DFT results

compound, symmetry, functional, formation enthalpy [eV atom⁻¹]
ordered ZnS₀.₅Se₀.₅, P3m1, LDA, -0.44